With r2SCAN meta-GGA, we obtain for SrPd2CuGa4 (space group R-3m) a reflectance at 450 nm of 44 %, a reflectance at 550 nm of 61 %, a reflectance at 633 nm of 67 % and a reflectance at 650 nm of 68 %.